Computed values

compound	space group	system	method	remark	result
orthorhombic InAuCu	No. 74	-	SCAN	-	V/N 17.0 A^3/atom
Pt4Ge3Si3	Pm	-	SevenNet-0 (machine-learned potential)	-	incompressibility 107 GPa
tetragonal BaCaZr₂O₆	No. 123	-	DFT-PBE	-	V/N 14.7 A^3/atom
monoclinic Al₂RuFeO₆	No. 12	-	DFT-HSE06	-	calculated band gap 0.00 eV
orthorhombic Si₃Ge₂C₃	No. 35	-0.75% (001) biaxial strain	GFN1-xTB (tight binding)	-	total energy per atom referenced to zero strain 1.123 meV/atom; average in-plane normal stress (+ tensile, − compressive) -1.678 GPa
MnRh3B2C2	P-6m2	-1.2% uniaxial strain along [0001]	DFT (LDA)	-	average DOS within approximately ±0.2 eV of the Fermi level 0.292 states/eV per atom; total energy per atom referenced to zero strain 0.517 meV/atom; stress along the uniaxial loading direction (positive for tension) -1.280 GPa
LaRhAs	I41md	+3% uniaxial strain along [110]	DFT-r2SCAN	-	average DOS within approximately ±0.2 eV of the Fermi level 0.542 states/eV per atom; total energy per atom referenced to zero strain 5.306 meV/atom; stress along the uniaxial loading direction (positive for tension) 2.552 GPa
GdZnTl	P63/mmc	+1.6% biaxial strain in the (0001) plane	PBE+U	doubtful	average DOS within approximately ±0.2 eV of the Fermi level 0.446 states/eV per atom; degree of spin polarisation around EF -9.41 %